DFT results

| formula | space group | case | functional | calculated minimum direct energy gap [eV] |
|---|---|---|---|---|
| FrLi2As (010) surface | Pmmn | 7.0 Å film | HISS | 1.510 |